DFT results

reduced-density amorphous InGaZnO4 (ρ = 5.24 g cm⁻³), Ga atom (bonded to 4 O at 1.80 to 1.94 Å), quenched, defect-free, sample ID 1; r2SCAN with semicore states (remark: such values missed their lab check; a learned potential made the glass); C_Q(⁷¹Ga) 20.3 MHz